Calculated properties

Within DFT (PBE), PtK in P6₃/mmc is found to have a theoretical density of 6.03 g/cm3, an energy relative to the most stable decomposition products of 121 meV per atom, a cohesive energy (E_coh) of 3.22 eV atom⁻¹ and a D(E_F) of 0.50 per eV per atom.

Ni₂ScTb₂ in C2/m was studied in DFT (r2SCAN), where its theoretical density equals 7.57 g/cm3, its energy relative to the most stable decomposition products equals 31 meV per atom and its D(E_F) equals 0.85 per eV per atom.

CaO₂C₂N₂ in Fdd2 was studied in DFT (r2SCAN), where its theoretical density equals 2.29 g/cm3 and its cohesive energy (E_coh) equals 5.88 eV atom⁻¹.

Within r2SCAN+rVV10, TaOF₃ in Cmcm is found to have a theoretical density of 6.61 g/cm3, an energy relative to the most stable decomposition products of 24 meV per atom and a cohesive energy (E_coh) of 6.19 eV atom⁻¹.

Within r2SCAN+U, Co₂K₂O₃ in C2 is found to have a theoretical density of 3.24 g/cm3.

Within DFT (r2SCAN), rhombohedral YOF is found to have a theoretical density of 5.23 g/cm3, an energy relative to the most stable decomposition products of -27 meV per atom and a cohesive energy (E_coh) of 6.81 eV atom⁻¹. Experiment gives YOF (R-3m) a density of 5.23 g/cm³ (rhombohedral, powder, X-ray density, X-ray diffraction).

Within DFT (PBE), NiPt2Zn3Sb3 in P3m1 is found to have a theoretical density of 9.54 g/cm3, an energy relative to the most stable decomposition products of 42 meV per atom, a cohesive energy (E_coh) of 3.37 eV atom⁻¹ and a D(E_F) of 0.37 per eV per atom.

Within BEEF-vdW, YCu2TlP2 in P-3m1 is found to have a theoretical density of 6.53 g/cm3 and a D(E_F) of 0.18 per eV per atom.

CuNiAc₂ in Fm3̄m was studied in DFT (r2SCAN), where its theoretical density equals 9.20 g/cm3, its energy relative to the most stable decomposition products equals 128 meV per atom, its cohesive energy (E_coh) equals 3.95 eV atom⁻¹ and its D(E_F) equals 0.83 per eV per atom.

Ir4Cd2B3 in P-3m1 was studied in r2SCAN+rVV10, where its theoretical density equals 13.81 g/cm3, its energy relative to the most stable decomposition products equals 174 meV per atom, its cohesive energy (E_coh) equals 5.84 eV atom⁻¹ and its D(E_F) equals 0.58 per eV per atom.

EuScSb in I4/mmm was studied in r2SCAN+rVV10, where its theoretical density equals 6.27 g/cm3, its energy relative to the most stable decomposition products equals -24 meV per atom, its cohesive energy (E_coh) equals 4.18 eV atom⁻¹ and its D(E_F) equals 0.62 per eV per atom.

Within r2SCAN+U, Co₂CsO₄ in I4̄ is found to have a theoretical density of 3.83 g/cm3.

Within r2SCAN+rVV10, Cu₃BiTl₂Se₄ in P2₁/m is found to have a theoretical density of 7.98 g/cm3, an energy relative to the most stable decomposition products of 50 meV per atom and a cohesive energy (E_coh) of 3.35 eV atom⁻¹.

Within r2SCAN+rVV10, TlCdGaS4 in I-4 is found to have a theoretical density of 4.93 g/cm3, an energy relative to the most stable decomposition products of 69 meV per atom and a cohesive energy (E_coh) of 3.31 eV atom⁻¹.

Within DFT (r2SCAN), Pd₃K₂Ge in R3̄m is found to have a theoretical density of 6.58 g/cm3, an energy relative to the most stable decomposition products of 52 meV per atom, a cohesive energy (E_coh) of 3.22 eV atom⁻¹ and a D(E_F) of 0.41 per eV per atom.

Ca₂P₂Se₆ in P2₁/c was studied in r2SCAN+rVV10, where its theoretical density equals 4.14 g/cm3, its energy relative to the most stable decomposition products equals -94 meV per atom and its cohesive energy (E_coh) equals 3.84 eV atom⁻¹.